Task: estimate the transition-state theory on r²SCAN+rVV10 (no better than guessing on published processes) result for the initial uptake of HfI4 after the inhibitor bis(dimethylamino)dimethylsilane (100 Pa; a full layer wherever it stays) on bare W(110) versus amorphous Si3N4 with 4.3 NH2 and 4.3 NH per nm² (precursor at 10 Pa) (remark: this method missed its lab check on sticking probabilities; first steps on ideal surfaces, not a film's selectivity; one patch of a glass that a learned potential made; the limits are for a further step that takes 1 s or no time; the slab has a lower form; this approach missed its lab check on selectivity; uptake on Si3N4 may be too high; uptake on W(110) is rough).
Answer: lower limit of log10 of the uptake rate on W(110) over that on Si3N4 (150 °C) -11.0, lower limit of log10 of the uptake rate on W(110) over that on Si3N4 (250 °C) -9.8, lower limit of log10 of the uptake rate on W(110) over that on Si3N4 (350 °C) -8.9, upper limit of log10 of the uptake rate on W(110) over that on Si3N4 (150 °C) -8.0, upper limit of log10 of the uptake rate on W(110) over that on Si3N4 (250 °C) -7.5 and upper limit of log10 of the uptake rate on W(110) over that on Si3N4 (350 °C) -7.0